At3Cd [C2], Br-for-At substitution (site 1 of 4), site fraction 1/24 by hybrid DFT (HSE06) (remark: doubtful: it includes the strain energy of another functional's geometry) -> energy of substitution -0.11 eV
Ca4In2O(001) [I4_1/amd], 6.8 Å thick film by vdW-DF-cx (remark: doubtful) -> average DOS within approximately ±0.2 eV of the Fermi level 0.819 states/eV per atom
ZrTi3Cu2Au6 [I4mm] by DFT (r2SCAN) -> net magnetic moment μ 0.17 Bohr magnetons per atom
CuLi5O4, thin film exposing the (100) face, with a thickness of about 10 Å, orientation given in the ordered crystal's own axes by DFT (r2SCAN) -> electron affinity χ 3.05 eV
Ag3CuO8Sc4 [Imm2] by AK13 -> theoretical VBM–CBM gap 2.28 eV
CdS3Zn2 [Cmc2_1] by hybrid DFT (HSE06) -> theoretical VBM–CBM gap 2.83 eV
GaHf4Zn(101) [P4/mcc], 6.1 Å thick film by hybrid DFT (HSE06) (remark: doubtful: it includes the strain energy of another functional's geometry) -> surface energy per unit area 1.88 J m⁻²
FeTa2V(110) [P4/mmm], 8.7 Å thick film by DFT (LDA) -> average DOS within approximately ±0.2 eV of the Fermi level 1.204 states/eV per atom, largest single-site spin moment (m_max) 0.000 μ_B
WPt6Cu5 [Cmmm] by OFR2 -> average DOS within approximately ±0.4 eV of the Fermi level 0.517 states/eV per atom
K2NbO6Ti [P4mm], Mn-for-Ti substitution, site fraction 1/4 by vdW-DF-cx -> average DOS within approximately ±0.4 eV of the Fermi level 0.226 states/eV per atom, spin polarization near the Fermi level 16.12 %, total spin moment m_s of the cell 1.136 μ_B, largest single-site spin moment (m_max) 0.523 μ_B
AlGa3Mg2O8 [C2/m] by DFT (r2SCAN) -> theoretical largest energy gap near the Fermi level 3.791 eV, theoretical HOMO-LUMO energy gap ΔE_HL 3.791 eV
BiVO4 [Pbcn] by DFT (r2SCAN) -> directionally averaged hole effective mass (harmonic mean) 1.040 m₀
Se8SnTaTi2 [P3m1], neutral Se vacancy defect (site 5 of 8), 36-atom simulation cell by rev-vdW-DF2 -> average DOS within approximately ±0.4 eV of the Fermi level 0.375 states/eV per atom
Ag8Rh [I4/mmm], neutral Ag vacancy defect (next to 10 Ag and 2 Rh), 27-site supercell, μ_Rh at the Rh-rich limit by DFT-PBEsol -> formation energy 1.43 eV
Cu2InMg, thin film exposing the (110) face, ca. 11 Å thick, outermost copper exchanged for gold by hybrid DFT (HSE06) -> average DOS within approximately ±0.2 eV of the Fermi level 0.263 states/eV per atom
CaMg2Rh [Pnma], Mn-for-Mg substitution, site fraction 1/16 by DFT-PBEsol -> average DOS within approximately ±0.4 eV of the Fermi level 0.501 states/eV per atom, spin polarization near the Fermi level -4.13 %, total spin moment m_s of the cell 4.015 μ_B, largest single-site spin moment (m_max) 3.773 μ_B